amorphous SiO2 on amorphous InGaZnO4, In atom (bonded to 5 O at 2.00 to 2.47 Å and 1 S at 2.60 Å; bonded to the added S; 0.3 Å into the amorphous SiO2 from the interface) at an O vacancy with added S (charge 0; 0.7 Å into the amorphous InGaZnO4 from the interface) in a stack | HSE06 (remark: one small model of the interface) | q_In (IAO, ground state): 1.21 e
amorphous HfO2 on amorphous In2O3, In atom (bonded to 6 O at 2.12 to 2.23 Å; 3.8 Å from the defect's centre; 2.1 Å into the amorphous In2O3 from the interface) at an In vacancy with added 3 H (charge 0; 3.4 Å into the amorphous In2O3 from the interface) in a stack | HSE06 (remark: one small model of the interface; includes a wider rearrangement of the stack) | q_In (IAO, ground state): 1.20 e